Calculated properties

Cu₂ZnSiSeS₃ [No. 7]; HSE06; formation enthalpy -0.7 eV atom⁻¹
ZnBe3Te4 [P-43m]; r2SCAN+rVV10; formation enthalpy -0.5 eV atom⁻¹